Calculated properties

FePd2Cu2 [C2/m] / r2SCAN meta-GGA / Fe 3d partial density of states at the Fermi level per eV per Fe atom: 0.68 / Pd 4d partial density of states at the Fermi level per eV per Pd atom: 0.25 / Cu 3d partial density of states at the Fermi level per eV per Cu atom: 0.11
La3Au9In2 [Immm] / r2SCAN meta-GGA / La 5d partial density of states at the Fermi level per eV per La atom: 0.80 / La 4f partial density of states at the Fermi level per eV per La atom: 0.11 / Au 5d partial density of states at the Fermi level per eV per Au atom: 0.063 / In 5s partial density of states at the Fermi level per eV per In atom: 0.055 / In 5p partial density of states at the Fermi level per eV per In atom: 0.49
BaYPd2As2 [No. 164] / r2SCAN meta-GGA / Ba 5d partial density of states at the Fermi level per eV per Ba atom: 0.10 / Y 4d partial density of states at the Fermi level per eV per Y atom: 0.22 / Pd 4d partial density of states at the Fermi level per eV per Pd atom: 0.20 / As 4s partial density of states at the Fermi level per eV per As atom: 0.011 / As 4p partial density of states at the Fermi level per eV per As atom: 0.27
YFe2Ga [No. 51] / r2SCAN meta-GGA / Y 4d partial density of states at the Fermi level per eV per Y atom: 0.58 / Fe 3d partial density of states at the Fermi level per eV per Fe atom: 0.48 / Ga 4s partial density of states at the Fermi level per eV per Ga atom: 0.034 / Ga 4p partial density of states at the Fermi level per eV per Ga atom: 0.32
Ag8Zn3In2 [P2/m] / r2SCAN meta-GGA / Ag 4d partial density of states at the Fermi level per eV per Ag atom: 0.044 / Zn 3d partial density of states at the Fermi level per eV per Zn atom: 0.005 / In 5s partial density of states at the Fermi level per eV per In atom: 0.10 / In 5p partial density of states at the Fermi level per eV per In atom: 0.49
Y8C3OSe4 [No. 166] / r2SCAN meta-GGA / Y 4d partial density of states at the Fermi level per eV per Y atom: 0.44 / C 2p partial density of states at the Fermi level per eV per C atom: 0.066 / O 2p partial density of states at the Fermi level per eV per O atom: 0.031 / Se 4p partial density of states at the Fermi level per eV per Se atom: 0.056
La6AuAs5 [No. 12] / r2SCAN+rVV10 / La 5d partial density of states at the Fermi level per eV per La atom: 0.75 / La 4f partial density of states at the Fermi level per eV per La atom: 0.051 / Au 5d partial density of states at the Fermi level per eV per Au atom: 0.032 / As 4s partial density of states at the Fermi level per eV per As atom: 0.006 / As 4p partial density of states at the Fermi level per eV per As atom: 0.055
fluorite-type ScH2 [Fm-3m] / r2SCAN meta-GGA / Sc 3d partial density of states at the Fermi level per eV per Sc atom: 0.61 / H 1s partial density of states at the Fermi level per eV per H atom: 0.004
MnCu8Ga2 [C2/m] / r2SCAN meta-GGA / Mn 3d partial density of states at the Fermi level per eV per Mn atom: 0.33 / Cu 3d partial density of states at the Fermi level per eV per Cu atom: 0.084 / Ga 4s partial density of states at the Fermi level per eV per Ga atom: 0.073 / Ga 4p partial density of states at the Fermi level per eV per Ga atom: 0.37
RbPtNp2S4 [Cmcm] / r2SCAN meta-GGA / Pt 5d partial density of states at the Fermi level per eV per Pt atom: 0.65 / Np 6d partial density of states at the Fermi level per eV per Np atom: 0.091 / Np 5f partial density of states at the Fermi level per eV per Np atom: 0.54 / S 3p partial density of states at the Fermi level per eV per S atom: 0.15
Zr2MoZn [No. 123] / r2SCAN meta-GGA / Zr 4d partial density of states at the Fermi level per eV per Zr atom: 0.92 / Mo 4d partial density of states at the Fermi level per eV per Mo atom: 1.00 / Zn 3d partial density of states at the Fermi level per eV per Zn atom: 0.020
Au5Zn2Al2 [C2/m] / r2SCAN meta-GGA / Au 5d partial density of states at the Fermi level per eV per Au atom: 0.069 / Zn 3d partial density of states at the Fermi level per eV per Zn atom: 0.006 / Al 3p partial density of states at the Fermi level per eV per Al atom: 0.31
LaSc2Ag [No. 99] / r2SCAN meta-GGA / La 5d partial density of states at the Fermi level per eV per La atom: 1.16 / La 4f partial density of states at the Fermi level per eV per La atom: 0.11 / Sc 3d partial density of states at the Fermi level per eV per Sc atom: 0.55 / Ag 4d partial density of states at the Fermi level per eV per Ag atom: 0.048
Ca3Zn3In8 [No. 71] / r2SCAN meta-GGA / Ca 3d partial density of states at the Fermi level per eV per Ca atom: 0.30 / Zn 3d partial density of states at the Fermi level per eV per Zn atom: 0.008 / In 5s partial density of states at the Fermi level per eV per In atom: 0.069 / In 5p partial density of states at the Fermi level per eV per In atom: 0.28
Ta2PtSe6 [No. 12] / r2SCAN+rVV10 / Pt 5d partial density of states at the Fermi level per eV per Pt atom: 0.10 / Ta 5d partial density of states at the Fermi level per eV per Ta atom: 0.84 / Se 4p partial density of states at the Fermi level per eV per Se atom: 0.14
Pd12Ag3Al [No. 123] / r2SCAN meta-GGA / Pd 4d partial density of states at the Fermi level per eV per Pd atom: 1.16 / Ag 4d partial density of states at the Fermi level per eV per Ag atom: 0.094 / Al 3p partial density of states at the Fermi level per eV per Al atom: 0.19